Calculated properties

Within PBE0-D3(BJ)/SMD//B3LYP-D4 with no outer waters, the aqueous conversion of [Nb(C6H4O2)(C6H5O2)(OH)2(H2O)] (distorted octahedral, singlet, ligand bound by 3 phenolic O, protonated at phenolic O) to [NbO(C6H5O2)2(OH)(H2O)] (octahedral, singlet, ligand bound by 2 phenolic O and 1 phenolic OH, protonated at coordinated phenolic O and phenolic O) (balanced by liquid water; ligand, in any protonation state: catecholate) (remark: not checked against measurements) is found to have a standard free energy change ΔG° at 25 °C of 13.4 kJ mol⁻¹.
the aqueous conversion of [Mo(C2H5O7P2)(OH)(H2O)3]⁻ (octahedral, quartet, ligand bound by 2 phosphoryl O, protonated at alcohol O and phosphoryl O) to [Mo(C2H4O7P2)(H2O)4]⁻ (octahedral, quartet, ligand bound by 2 phosphoryl O, protonated at alcohol O) (balanced by liquid water; ligand, in any protonation state: 1-hydroxyethane-1,1-diphosphonate) was studied in ωB97M-V/SMD//B3LYP-D4 with no outer waters (remark: not checked against measurements), where its standard free energy change ΔG° at 25 °C equals 5.5 kJ mol⁻¹.
Within ωB97M-V/SMD//B3LYP-D4 with no outer waters, the aqueous conversion of [Ge(C7H4O3)(OH)3]⁻ (trigonal bipyramidal, singlet, ligand bound by 1 carboxyl O and 1 phenolic O) to [Ge(C7H5O3)(OH)4]⁻ (trigonal bipyramidal, singlet, ligand bound by 1 carboxyl O, protonated at phenolic O) (balanced by liquid water; ligand, in any protonation state: salicylate) (remark: not checked against measurements) is found to have a standard free energy change ΔG° at 25 °C of 2.1 kJ mol⁻¹.
Within ωB97M-V/SMD//B3LYP-D4 with no outer waters, the aqueous conversion of [Ga(C5H8NO2)(H2O)4]²⁺ (octahedral, singlet, ligand bound by 1 amine N and 1 carboxyl O) to [Ga(C5H9NO2)(OH)(H2O)3]²⁺ (trigonal bipyramidal, singlet, ligand bound by 1 carboxyl O, protonated at amine N) (balanced by liquid water; ligand, in any protonation state: L-prolinate) (remark: not checked against measurements) is found to have a standard free energy change ΔG° at 25 °C of 16.5 kJ mol⁻¹.
the aqueous conversion of [Hf(C2O4)2(OH)2(H2O)]²⁻ (pentagonal bipyramidal, singlet, ligand bound by 4 carboxyl O) to [Hf(C2O4)2(OH)2]²⁻ (octahedral, singlet, ligand bound by 4 carboxyl O) (balanced by liquid water; ligand, in any protonation state: oxalate) was studied in ωB97M-V/SMD//B3LYP-D4 with 12 explicit outer waters and a learned potential's vibrations (remark: not checked against measurements; unsure by about 10 kJ/mol), where its standard free energy change ΔG° at 25 °C equals 33.0 kJ mol⁻¹.
the aqueous conversion of [Pt(C3H2O4)(OH)(H2O)]⁻ (square planar, singlet, ligand bound by 2 carboxyl O) to [Pt(C3H3O4)(OH)2(H2O)]⁻ (square planar, singlet, ligand bound by 1 carboxyl O, protonated at carboxyl O) (balanced by liquid water; ligand, in any protonation state: malonate) was studied in ωB97M-V/SMD//B3LYP-D4 with no outer waters (remark: not checked against measurements), where its standard free energy change ΔG° at 25 °C equals 36.4 kJ mol⁻¹.
the aqueous conversion of [TiCl2(OH)(H2O)3] (octahedral, doublet) to [TiCl2(OH)(H2O)2] (trigonal bipyramidal, doublet) (reaction balanced with liquid water) was studied in LC-ωPBE-D3(BJ)/SMD//B3LYP-D4 with no outer waters (remark: not checked against measurements), where its standard free energy change ΔG° at 25 °C equals 10.3 kJ mol⁻¹.
the aqueous conversion of [Ce(C6H5O7)(OH)(H2O)4]⁻ (distorted dodecahedral, doublet, ligand bound by 1 alcohol OH and 2 carboxyl O, protonated at coordinated alcohol O) to [Ce(C6H5O7)(OH)(H2O)3]⁻ (pentagonal bipyramidal, doublet, ligand bound by 1 alcohol OH and 2 carboxyl O, protonated at coordinated alcohol O) (balanced by liquid water; ligand, in any protonation state: citrate) was studied in r2SCAN-D4/SMD//B3LYP-D4 with no outer waters (remark: not checked against measurements; Ce's f orbital was held fixed, which can move it by several kJ/mol), where its standard free energy change ΔG° at 25 °C equals -4.6 kJ mol⁻¹.
Within ωB97M-V/SMD//B3LYP-D4 with no outer waters, the aqueous conversion of [Pd(C3H2O4)2]²⁻ (square planar, singlet, ligand bound by 4 carboxyl O) to [Pd(C3H2O4)2(H2O)]²⁻ (square planar, singlet, ligand bound by 3 carboxyl O) (balanced by liquid water; ligand, in any protonation state: malonate) (remark: not checked against measurements) is found to have a standard free energy change ΔG° at 25 °C of 34.0 kJ mol⁻¹.
the aqueous conversion of [GaI2(H2O)4]⁺ (octahedral, singlet) to [GaI2(H2O)2]⁺ (tetrahedral, singlet) (reaction balanced with liquid water) was studied in r2SCAN-D4/SMD//B3LYP-D4 with no outer waters (remark: not checked against measurements), where its standard free energy change ΔG° at 25 °C equals 11.1 kJ mol⁻¹.
Within r2SCAN-D4/SMD//B3LYP-D4 with no outer waters, the aqueous conversion of [Mn(C6H6O7)(H2O)3] (octahedral, sextet, ligand bound by 1 alcohol OH and 2 carboxyl O, protonated at carboxyl O and coordinated alcohol O) to [Mn(C6H6O7)(H2O)5] (octahedral, sextet, ligand bound by 1 carboxyl O, protonated at alcohol O and carboxyl O) (balanced by liquid water; ligand, in any protonation state: citrate) (remark: not checked against measurements) is found to have a standard free energy change ΔG° at 25 °C of 7.9 kJ mol⁻¹.
Within ωB97M-V/SMD//B3LYP-D4 with no outer waters, the aqueous conversion of [Hg(C2O4)2(H2O)2]²⁻ (distorted square pyramidal, singlet, ligand bound by 3 carboxyl O) to [Hg(C2O4)2(H2O)]²⁻ (square pyramidal, singlet, ligand bound by 4 carboxyl O) (balanced by liquid water; ligand, in any protonation state: oxalate) (remark: not checked against measurements) is found to have a standard free energy change ΔG° at 25 °C of -17.7 kJ mol⁻¹.
Within PBE0-D3(BJ)/SMD//B3LYP-D4 with no outer waters, the aqueous conversion of [RuO2(C2O4)(H2O)] (trigonal bipyramidal, triplet, ligand bound by 2 carboxyl O) to [RuO(C2O4)(OH)2] (square pyramidal, singlet, ligand bound by 2 carboxyl O) (balanced by liquid water; ligand, in any protonation state: oxalate) (remark: not checked against measurements) is found to have a standard free energy change ΔG° at 25 °C of -5.3 kJ mol⁻¹.
the aqueous conversion of [Fe(C3H2O4)2(H2O)2]²⁻ (octahedral, quintet, ligand bound by 4 carboxyl O) to [Fe(C3H2O4)2(H2O)]²⁻ (square pyramidal, quintet, ligand bound by 4 carboxyl O) (balanced by liquid water; ligand, in any protonation state: malonate) was studied in LC-ωPBE-D3(BJ)/SMD//B3LYP-D4 with no outer waters (remark: not checked against measurements), where its standard free energy change ΔG° at 25 °C equals 2.3 kJ mol⁻¹.
the aqueous conversion of [Zr(C2H3O2)(OH)2(H2O)5]⁺ (dodecahedral, singlet, ligand bound by 1 carboxyl O) to [Zr(C2H3O2)(OH)2(H2O)3]⁺ (octahedral, singlet, ligand bound by 1 carboxyl O) (balanced by liquid water; ligand, in any protonation state: acetate) was studied in r2SCAN-D4/SMD//B3LYP-D4 with no outer waters (remark: not checked against measurements), where its standard free energy change ΔG° at 25 °C equals -19.1 kJ mol⁻¹.
Within r2SCAN-D4/SMD//B3LYP-D4 with no outer waters, the aqueous conversion of [Mn(C2H3O2)2(H2O)3] (distorted octahedral, sextet, ligand bound by 3 carboxyl O) to [Mn(C2H3O2)2(H2O)4] (octahedral, sextet, ligand bound by 2 carboxyl O) (balanced by liquid water; ligand, in any protonation state: acetate) (remark: not checked against measurements) is found to have a standard free energy change ΔG° at 25 °C of 1.8 kJ mol⁻¹.
Within r2SCAN-D4/SMD//B3LYP-D4 with no outer waters, the aqueous conversion of [Ge(H2PO4)2(OH)3]⁻ (trigonal bipyramidal, singlet, ligand bound by 2 phosphoryl O, protonated at phosphoryl O ×4) to [Ge(HPO4)(H2PO4)(OH)2]⁻ (tetrahedral, singlet, ligand bound by 2 phosphoryl O, protonated at phosphoryl O ×3) (balanced by liquid water; ligand, in any protonation state: phosphate) (remark: not checked against measurements) is found to have a standard free energy change ΔG° at 25 °C of -4.5 kJ mol⁻¹.
the aqueous conversion of [TaO(C6H8N3O2)(OH)2] (distorted octahedral, singlet, ligand bound by 1 amine N, 1 carboxyl O and 1 ring N, protonated at ring N) to [TaO(C6H9N3O2)(OH)3] (octahedral, singlet, ligand bound by 1 amine N and 1 carboxyl O, protonated at ring N ×2) (balanced by liquid water; ligand, in any protonation state: L-histidinate) was studied in ωB97M-V/SMD//B3LYP-D4 with no outer waters (remark: not checked against measurements), where its standard free energy change ΔG° at 25 °C equals 27.4 kJ mol⁻¹.
the aqueous conversion of [Sr(C2H4NO2)(OH)(H2O)6] (distorted dodecahedral, singlet, ligand bound by 1 carboxyl O) to [Sr(C2H4NO2)(OH)(H2O)4] (octahedral, singlet, ligand bound by 1 carboxyl O) (balanced by liquid water; ligand, in any protonation state: glycinate) was studied in LC-ωPBE-D3(BJ)/SMD//B3LYP-D4 with no outer waters (remark: not checked against measurements), where its standard free energy change ΔG° at 25 °C equals -1.9 kJ mol⁻¹.
Within PBE0-D3(BJ)/SMD//B3LYP-D4 with no outer waters, the aqueous conversion of [Ga(NO3)3(H2O)3] (octahedral, singlet, ligand bound by 3 O) to [Ga(NO3)3(H2O)2] (octahedral, singlet, ligand bound by 4 O) (balanced by liquid water; ligand, in any protonation state: nitrate) (remark: not checked against measurements) is found to have a standard free energy change ΔG° at 25 °C of 7.9 kJ mol⁻¹.
the aqueous conversion of [Mn(H2PO4)(OH)(H2O)4]⁺ (octahedral, quintet, ligand bound by 1 phosphoryl O, protonated at phosphoryl O ×2) to [Mn(HPO4)(H2O)4]⁺ (octahedral, quintet, ligand bound by 2 phosphoryl O, protonated at phosphoryl O) (balanced by liquid water; ligand, in any protonation state: phosphate) was studied in r2SCAN-D4/SMD//B3LYP-D4 with no outer waters (remark: not checked against measurements), where its standard free energy change ΔG° at 25 °C equals 8.3 kJ mol⁻¹.
Within ωB97M-V/SMD//B3LYP-D4 with no outer waters, the aqueous conversion of [Mn(C2O4)(OH)(H2O)3]⁻ (octahedral, sextet, ligand bound by 2 carboxyl O) to [Mn(C2O4)(OH)(H2O)2]⁻ (trigonal bipyramidal, sextet, ligand bound by 2 carboxyl O) (balanced by liquid water; ligand, in any protonation state: oxalate) (remark: not checked against measurements) is found to have a standard free energy change ΔG° at 25 °C of -2.0 kJ mol⁻¹.
the aqueous conversion of [Mn(NH3)5(H2O)]³⁺ (octahedral, quintet) to [Mn(NH3)5(H2O)]³⁺ (octahedral, triplet) was studied in r2SCAN-D4/SMD//B3LYP-D4 with no outer waters (remark: not checked against measurements), where its standard free energy change ΔG° at 25 °C equals 48.7 kJ mol⁻¹.
the aqueous conversion of [As(C4H2O6)(OH)3]²⁻ (octahedral, singlet, ligand bound by 2 alcohol O and 1 carboxyl O) to [AsO(C4H3O6)(OH)2]²⁻ (trigonal bipyramidal, singlet, ligand bound by 1 alcohol O and 1 carboxyl O, protonated at alcohol O) (balanced by liquid water; ligand, in any protonation state: L-tartrate) was studied in ωB97M-V/SMD//B3LYP-D4 with no outer waters (remark: not checked against measurements), where its standard free energy change ΔG° at 25 °C equals 11.2 kJ mol⁻¹.